{"compound": "Zr2Zn3Ga3", "space_group": "Pmmm", "system": "neutral Zn vacancy (site 1 of 3), 32-atom cell", "method": "DFT-r2SCAN", "near-Fermi-level density of states (DOS, window half-width ≈ 0.4 eV) [states/eV per atom]": 0.301}
{"compound": "InAg2Mg8", "space_group": "Imm2, #44", "system": "(010) surface plane, 21.3 Å slab", "method": "DFT (LDA)", "WF [eV]": 3.35}
{"compound": "NaAlSe2", "space_group": "I4/mcm", "system": "(100) surface, 7.5 Å film", "method": "DFT-HSE06", "mean distance to the closest neighbouring atom [Å]": 2.569, "film thickness measured between the outermost atomic centers [Å]": 6.548, "shortest interatomic distance [Å]": 2.398}
{"compound": "Al3GaP3As", "space_group": "P3m1, #156", "system": "(11-20) surface plane, 9.7 Å slab", "method": "DFT (LDA)", "remark": "doubtful: it includes the strain energy of another functional's geometry", "specific surface energy [J/m2]": 0.90}
{"compound": "GeSiC2", "space_group": "R3m", "system": "neutral Si vacancy, 28-atom cell, from the pure elements", "method": "DFT (LDA)", "remark": "doubtful: it includes the strain energy of another functional's geometry", "formation enthalpy [eV]": 4.42}
{"compound": "AlBa2", "space_group": "I4/mmm, #139", "method": "DFT-HSE06", "near-Fermi-level density of states (DOS, window half-width ≈ 0.4 eV) [states/eV per atom]": 0.725}
{"compound": "Ge5S6", "space_group": "C2/m, #12", "method": "DFT-PBEsol", "volumetric mass density [g/cc]": 4.390, "mean distance to the closest neighbouring atom [Å]": 2.524, "lattice parameter a [Å]": 6.334, "unit cell dimension b [Å]": 11.01, "unit-cell edge length c [Å]": 6.381, "angle β between the conventional lattice vectors a and c [degrees]": 109.2}
{"compound": "PtCaF6", "space_group": "R-3, #148", "system": "antimony-for-platinum substitution, substituted fraction x = 1/4", "method": "DFT-r2SCAN", "theoretical width of the largest electronic gap close to E_F [eV]": 2.045, "theoretical HOMO-LUMO energy gap ΔE_HL [eV]": 0.514}
{"compound": "PdFeOTe", "space_group": "P4/nmm", "method": "CHGNet 0.3.0 (machine-learned potential)", "remark": "doubtful: it relaxed to a cell whose proportions differ from the given one's by over 8%", "V/N [Å³ per atom]": 19.2}
{"compound": "Cu2RuBa3O9", "space_group": "P-3m1, #164", "system": "neutral copper vacancy, 30-atom simulation cell", "method": "r2SCAN+rVV10", "remark": "doubtful: the cells may be in different spin or electronic states, so their differences needn't come from the stated change", "spin polarization near the Fermi level [%]": 54.35, "M_tot per cell [Bohr magnetons]": 2.728}
{"compound": "AuCaBa2", "space_group": "R3m, #160", "system": "rubidium-for-barium substitution (12-fold site), dopant: Rb, 7.14%", "method": "DFT-HSE06", "near-Fermi-level density of states (DOS, window half-width ≈ 0.4 eV) [states/eV per atom]": 0.926}
{"compound": "YAgSnTe3", "space_group": "P21/m", "system": "(001) surface, 9.4 Å film", "method": "HISS+SOC", "theoretical direct gap E_g,dir [eV]": 2.126}
{"compound": "MgCN2", "space_group": "R-3m, #166", "system": "germanium-for-nitrogen substitution, substituted fraction x = 1/32", "method": "vdW-DF2", "remark": "doubtful: it includes the strain energy of another functional's geometry", "substitution energy [eV]": 6.37}
{"compound": "GaFe2Mn", "space_group": "Fm-3m, #225", "method": "DFT-HSE06", "remark": "not the ground state", "theoretical energy band gap [eV]": 0.00}
{"compound": "Al2Se2Te", "space_group": "I41md, #109", "system": "chlorine-for-selenium substitution, substituted fraction x = 1/16", "method": "DFT-PBEsol", "theoretical width of the largest electronic gap close to E_F [eV]": 1.726, "theoretical HOMO-LUMO energy gap ΔE_HL [eV]": 0.000}
{"compound": "InHf4MgC2", "space_group": "P-6m2, #187", "system": "tin-for-indium substitution, substituted fraction x = 1/4", "method": "DFT-r2SCAN", "lattice parameter a [Å]": 3.298, "unit-cell edge length c [Å]": 15.19, "⟨d⟩ from the doped site to its 12 NNs [Å]": 3.211, "relative change in volume per atom [%]": -0.172}